First-principles data

Task: estimate the r2SCAN result for the technetium silicide Tc₂Si (I4/mmm).
Answer: shear modulus μ 151 GPa and Young's modulus 387 GPa

Task: estimate the r2SCAN result for YFe₄Al intermetallic (F4̄3m).
Answer: shear modulus μ 45 GPa and Young's modulus 113 GPa

Q: What does r2SCAN give for the strontium iridium boride SrIr₃B₂ (P6/mmm)?
A: The shear modulus μ is 138 GPa and the Young's modulus is 347 GPa.

Task: estimate the r2SCAN result for MgAg₅Zn₄ intermetallic (P4/mmm).
Answer: shear modulus μ 30 GPa and Young's modulus 81 GPa

Task: estimate the r2SCAN+rVV10 result for the calcium copper sulfide CaCu₂S₂ (P3̄m1).
Answer: shear modulus μ 38 GPa and Young's modulus 100 GPa

Q: What does r2SCAN+rVV10 give for the calcium vanadium oxide CaV₃O₅ (Cmcm)?
A: The shear modulus μ is 89 GPa and the Young's modulus is 229 GPa.

Q: What does r2SCAN give for U₂Tc intermetallic (Cmmm)?
A: The shear modulus μ is 44 GPa and the Young's modulus is 120 GPa.

In experiments on GeO2 (amorphous), the shear modulus is 18 GPa and the Young's modulus is 43 GPa.
Task: estimate the r2SCAN result for cristobalite-type GeO₂ (P4₁2₁2).
Answer: shear modulus μ 26 GPa and Young's modulus 54 GPa

Task: estimate the r2SCAN result for the barium gallium aluminum oxide BaGaAlO₄ (C2).
Answer: shear modulus μ 39 GPa and Young's modulus 100 GPa

Q: What does r2SCAN give for C1b CoMnSb?
A: The shear modulus μ is 61 GPa and the Young's modulus is 153 GPa.

Task: estimate the r2SCAN+rVV10 result for the magnesium zinc oxide Mg₄ZnO₅ (C2/m).
Answer: shear modulus μ 122 GPa and Young's modulus 298 GPa

Task: estimate the r2SCAN+rVV10 result for the magnesium cadmium zinc selenide Mg₂CdZn₂Se₅ (Cmc2₁).
Answer: shear modulus μ 20 GPa and Young's modulus 53 GPa